DFT results

r2SCAN with HSE06 band edges predicts that Br on O's site in B-Nb2O5 (space group C2/c) (on the 4e site with 2 Nb neighbours at a mean 1.93 Å) (remark: such peaks were too low in GaN; this method missed its lab check on levels) has a PL band maximum ħω_max for radiative capture of a CBM electron in charge state +2 of 2.36 eV.

r2SCAN with HSE06 band edges gives Ni on Ti's site in tetragonal PbTiO3 (space group P4mm) (remark: such peaks were too low in GaN; this method missed its lab check on levels) a PL band maximum ħω_max for radiative capture of a CBM electron in charge state -1 of 1.59 eV.